DFT results

| compound | symmetry | system | experimental value | method | remark | result |
|---|---|---|---|---|---|---|
| InB3As2Sb2 | P-4m2 | - | - | r2SCAN meta-GGA | - | ρ 5.832 g/cm3; average nearest-neighbor distance 2.266 angstrom; a 3.739 angstrom; lattice parameter c 11.01 angstrom; mean distance between the arsenic site and the 2 closest atoms 2.179 angstrom |
| trigonal Cd₂HgSe₂Te | P3m1 | - | - | r2SCAN meta-GGA | - | ρ 6.339 g/cm3; average nearest-neighbor distance 2.694 angstrom; a 4.448 angstrom; lattice parameter c 10.87 angstrom; mean distance between the mercury site and the 4 closest atoms 2.762 angstrom |
| tetragonal barium diazenide | I4/mmm | - | - | r2SCAN meta-GGA | - | ρ 4.976 g/cm3; average nearest-neighbor distance 1.721 angstrom; a 4.082 angstrom; lattice parameter c 6.623 angstrom; mean distance between the barium site and the 10 closest atoms 2.900 angstrom |
| MgCdHg2S4 | Cm | - | - | r2SCAN meta-GGA | - | ρ 5.535 g/cm3; average nearest-neighbor distance 2.506 angstrom; a 13.66 angstrom; lattice constant b 4.146 angstrom; lattice parameter c 7.167 angstrom; β angle of the conventional unit cell 100.1 deg |
| tetragonal Ga₅LaPd | P4/mmm | - | - | DFT (PBEsol) | - | ρ 7.292 g/cm3; average nearest-neighbor distance 2.722 angstrom; a 4.401 angstrom; lattice parameter c 6.983 angstrom; mean distance between the palladium site and the 8 closest atoms 2.584 angstrom |
| tetragonal HgMgP₄Sn₂ | I4̄ | - | - | r2SCAN meta-GGA | - | ρ 4.827 g/cm3; average nearest-neighbor distance 2.531 angstrom; a 5.910 angstrom; lattice parameter c 11.55 angstrom; average bond length from P to its 4 closest atoms 2.540 angstrom |
| orthorhombic CaO₆Pd₂Sr | Amm2 | - | - | r2SCAN meta-GGA | - | ρ 6.175 g/cm3; average nearest-neighbor distance 2.089 angstrom; a 7.495 angstrom; lattice constant b 3.133 angstrom; lattice parameter c 9.999 angstrom; average bond length from Ca to its 8 closest atoms 2.444 angstrom |
| monoclinic Ag₂H₅Na₃ | C2/m | - | - | r2SCAN meta-GGA | - | ρ 2.880 g/cm3; average nearest-neighbor distance 1.997 angstrom; lattice constant b 3.200 angstrom; β angle of the conventional unit cell 103.8 deg; mean distance between the silver site and the 7 closest atoms 2.375 angstrom |
| monoclinic Al₃Ge₄La₄Pt | C2 | - | - | r2SCAN meta-GGA | - | ρ 6.574 g/cm3; average nearest-neighbor distance 2.736 angstrom; a 6.165 angstrom; lattice constant b 14.91 angstrom; lattice parameter c 6.165 angstrom; β angle of the conventional unit cell 90.59 deg |
| FeSi-type ruthenium monosilicide | - | -3% strain applied along the [001] axis | unstrained RuSi (cubic, T^4, P213): density 8.3 g/cm³ | HSE06 hybrid DFT | - | ρ 8.428 g/cm3; average nearest-neighbor distance 2.359 angstrom; smallest first-neighbour distance of ruthenium 2.359 angstrom; first-shell Ru bond distance (max.) 2.874 angstrom; mean transverse strain ε_trans 1.062 % |
| Sc3Ag2Ir | P-3m1 | - | - | DFT (PBEsol) | - | ρ 8.281 g/cm3; average nearest-neighbor distance 2.831 angstrom; a 4.666 angstrom; lattice parameter c 5.773 angstrom; average bond length from Ir to its 8 closest atoms 2.840 angstrom; average bond length from Ag to its 8 closest atoms 2.883 angstrom |
| Hg6S2TeSe3 | P1 | - | - | r2SCAN meta-GGA | - | ρ 7.721 g/cm3; average nearest-neighbor distance 2.619 angstrom; a 7.130 angstrom; lattice constant b 7.534 angstrom; lattice parameter c 7.540 angstrom; average bond length from Se to its 4 closest atoms 2.686 angstrom |
| monoclinic F₅S₂Si | C2/m | - | - | r2SCAN+D3(BJ) | - | ρ 2.736 g/cm3; average nearest-neighbor distance 1.779 angstrom; a 12.40 angstrom; lattice constant b 3.392 angstrom; lattice parameter c 5.410 angstrom; β angle of the conventional unit cell 93.28 deg |
| orthorhombic NbTaV | Imma | - | - | r2SCAN meta-GGA | - | ρ 10.61 g/cm3; average nearest-neighbor distance 2.731 angstrom; a 5.111 angstrom; lattice constant b 5.425 angstrom; lattice parameter c 7.337 angstrom; average bond length from V to its 6 closest atoms 2.595 angstrom |
| cubic Cd₃MnTe₄ | P4̄3m | - | - | HSE06 hybrid DFT | not the ground state | ρ 5.410 g/cm3; average nearest-neighbor distance 2.797 angstrom; a 6.519 angstrom; average bond length from Cd to its 4 closest atoms 2.840 angstrom; average bond length from Mn to its 4 closest atoms 2.771 angstrom |
| hexagonal NbPdS₂ | P6̄m2 | - | - | DFT (PBEsol) | - | ρ 6.366 g/cm3; average nearest-neighbor distance 2.311 angstrom; a 3.205 angstrom; lattice parameter c 7.724 angstrom; mean distance between the niobium site and the 6 closest atoms 2.443 angstrom |